Within HSE, the BaMgPtGe2(100) surface (I-4m2, #119) (4.4 Å film) (remark: doubtful: it includes the strain energy of another functional's geometry) is found to have a surface energy of 0.69 J/m².